{"compound": "amorphous SiO₂ with 4.1 OH/nm²", "system": "reaction O-H* + Hf(MeCp)2Me(OMe) → O-Hf(MeCp)2(OMe)* + CH4 (Hf(MeCp)2Me(OMe) = methoxo(methyl)bis(methylcyclopentadienyl)hafnium) at a full inhibitor layer of (dimethylamino)trimethylsilane (bound by SiMe3(NMe2) + H* → SiC3H9* + C2H7N; 2.8 per nm²), less one molecule per cell,, 1.45 nm² cell", "method": "optB88-vdW//r2SCAN+rVV10", "remark": "not checked against measurements; one patch of a glass that a learned potential made; the slab has a lower form", "transition-state energy relative to the separated reactants [eV]": 0.18, "surface reaction barrier starting from the adsorbed state [eV]": 1.44, "ΔE‡ shift of the TS level by the inhibitor (inhibited − uninhibited, best site on each) [eV]": 1.24, "ΔE, separated reactants → adsorbed products [eV]": -2.08, "overall energy change of reaction from isolated reactants to isolated products [eV]": -1.89}
{"compound": "aq. reaction forming SbCl(OH)₂ plus Sb(OH)₃ from HCl plus Sb(OH)₂(OSb(OH)₂)", "system": "undissociated molecules at 1 mol/L in pure water, no explicit solvent", "method": "PBE0-D3(BJ)/SMD//B3LYP-D4", "remark": "checked against only a few measurements", "Gibbs free energy of reaction at 25 °C [kJ/mol]": -55.9}
{"compound": "HCN adsorbed on Mo/N-terminated β-Mo2N(001)", "method": "detailed balance with unit sticking on optB88-vdW//rev-vdW-DF2", "remark": "the same calculation in rev-vdW-DF2 missed its lab check on binding energies", "lg(k_des/s⁻¹) at T = 200 °C": -7.4, "lg(k_des/s⁻¹) at T = 300 °C": -3.2, "lg(k_des/s⁻¹) at T = 400 °C": -0.3}
{"compound": "copper", "space_group": "Fm3̄m", "system": "interstitial-interstitial B–N complex, 108-site supercell, 4.35 Å apart, sharing no host neighbours, B beside 6 Cu, N beside 6 Cu", "method": "r2SCAN", "change in relaxation volume upon pair formation [Å³]": -0.2, "max. displacement of a matrix atom [Å]": 0.18, "Bader charge on B [e]": -0.24, "nearest B–Cu separation [Å]": 1.94, "Bader charge on N [e]": -1.20, "nearest N–Cu separation [Å]": 1.92}
{"compound": "surface decomposition of CCCC(CF₂)O* to CCCC(CF)O* + F* on the Al termination of θ-CuAl₂(001)", "method": "harmonic transition-state theory on optB88-vdW//rev-vdW-DF2", "remark": "the same calculation in rev-vdW-DF2 missed its lab check on barriers", "base-10 logarithm of the forward reaction rate constant in s⁻¹ at 200 °C": 9.3, "base-10 logarithm of the forward reaction rate constant in s⁻¹ at 300 °C": 9.9, "base-10 logarithm of the forward reaction rate constant in s⁻¹ at 400 °C": 10.4}
{"compound": "splitting of chemisorbed HF into fluorine and hydrogen adatoms on Mo(110) pre-covered by fluorine at 7.1 atoms/nm²", "system": "1.12 nm² cell", "method": "RPBE//rev-vdW-DF2", "remark": "the layer rearranges into a higher form than its reference, and a lower one may exist", "reverse activation barrier from the separately adsorbed products [eV]": 1.54}
{"compound": "α-Al2O3", "space_group": "R-3c", "system": "interstitial Al, charge +3, atom: O with 5 Al at 1.85 to 2.15 Å, 1.9 Å from the defect", "method": "HSE06 ΔSCF on r2SCAN geometries", "remark": "such values missed their lab check", "O 1s binding energy shift with respect to the pristine bulk [eV]": 1.94}
{"compound": "Bi-doped m-ZrO₂ (P21/c), 18.8 cat% Bi, with 4.69% compensating O vacancies", "system": "stress-free, one quasi-random Zr26Bi6O61 cell", "method": "r2SCAN", "tr(ε^S)/3 (static, relative)": 22.6, "lowest principal low-frequency permittivity at constant strain, electronic plus ionic": 19.5, "intermediate principal static dielectric constant at constant strain": 23.9, "largest eigenvalue of the static dielectric tensor at fixed strain": 24.3}
{"compound": "F on O's site in amorphous Ga2O3", "system": "at an O site originally bonded to Ga at 1.86 Å, Ga at 1.89 Å, Ga at 1.96 Å, Fermi level at the conduction band minimum, against ½F2 and ½O2", "method": "r2SCAN", "remark": "a learned potential made the glass; not checked against measurements; one site in one model; includes a lasting rearrangement of the glass", "charged-state formation energy (q = -1) [eV]": 0.70}
{"compound": "hafnium zirconate", "space_group": "Pc", "system": "Cu(Hf), polar orthorhombic phase, Hf and Zr in alternate (001) planes, charge -3, atom: O with 1 Hf at 1.98 Å, 1 Zr at 2.05 Å and 1 Cu at 2.11 Å, 2.1 Å from the defect", "method": "HSE06 ΔSCF on r2SCAN geometries", "remark": "such values missed their lab check", "O 1s core-level shift relative to the same site in the perfect crystal [eV]": -0.84, "O 1s BE shift referenced to the mean over O sites in the pristine host [eV]": -1.08}
{"compound": "organosilicate glass (SiCOH) with two methyl groups to three Si (modelled as Si27C18O45H54)", "system": "reaction Si-CH3 + H2S → Si-SH + CH4 of one molecule with one Si-CH3 bond, at one 1.84 Å bond picked as typical, with the attacked Si bonded to 3 O and 1 C, and the leaving C to 3 H and 1 Si at angles of 111°, 111° and 111° to the bond, at the transition state", "method": "r2SCAN+rVV10", "remark": "the glass is a bond-switching model", "Bader charge on Si at the site of attack [e]": 3.14, "QTAIM charge of the leaving C atom [e]": -0.58, "Bader effective charge of the S atom originating from the molecule [e]": -0.47, "net atomic charge of the transferred H from Bader analysis [e]": 0.17}
{"compound": "polar orthorhombic HfO₂ containing Sn on 3.12% of cation sites and uncompensated V_O on 1.56% of O sites", "system": "stress-free, one quasi-random Hf31SnO63 cell, uniform polarization reversal through the tetragonal structure", "method": "r2SCAN+rVV10", "volume per cation site at the transition state [Å³]": 33.31, "calculated energy band gap (at the transition state) [eV]": 3.48}
{"compound": "neutral Ar atom interacting with a neutral Hg atom in vacuum", "system": "lowest electronic state found, relative to the separate atoms", "method": "scalar-relativistic ωB97M-V", "remark": "not checked against measurements", "V(r = 0.7 Å) [eV]": 677.4, "V(r = 0.8 Å) [eV]": 408.2, "V(r = 0.9 Å) [eV]": 253.5, "V(r = 1 Å) [eV]": 163.1, "V(r = 1.1 Å) [eV]": 108.1, "V(r = 1.2 Å) [eV]": 73.11}
{"compound": "O-site Cl in amorphous Ga-Zn mixed oxide ([Ga]:[Zn] = 5:1)", "system": "charge -1, as a chloride ion, with two electrons trapped near it, with Cl bonded to Ga at 2.31 Å, Ga at 2.40 Å, Ga at 2.70 Å", "method": "r2SCAN", "remark": "a learned potential made the glass", "highest harmonic LVM wavenumber of the defect in a rigid host [cm⁻¹]": 321, "QTAIM charge of that Cl atom [e]": -0.66}
{"compound": "one Sr atom on free-standing monolayer 1H-MoS2 with one Mo vacancy", "system": "where it lands", "method": "r2SCAN+rVV10", "Bader charge of Sr [e]": 1.56, "m_Hirshfeld(Sr) [μ_B]": 0.00, "net magnetic moment (spin) [μ_B]": 0, "closest Sr–S distance [Å]": 2.71}
{"compound": "gas-phase dissociative attachment (e + TiF₂(NH₂) → NH₂⁻ + TiF₂)", "method": "ωB97M-V//ωB97X-D3(BJ)", "remark": "not checked against measurements", "thermodynamic energy threshold E_thr at 0 K [eV]": 3.40}